Computed values

[r2SCAN+rVV10] 3-hexyne adsorbed on amorphous SiO2 with 4.1 Si-CH3 per nm², molecular adsorption, coverage 0.69 nm⁻² (remark: one small patch, and a learned potential made the glass; at best metastable, as a reacted form is lower in r2SCAN+rVV10): min. nonbonded d(H···Si), H in adsorbate, Si in surface = 3.00 Å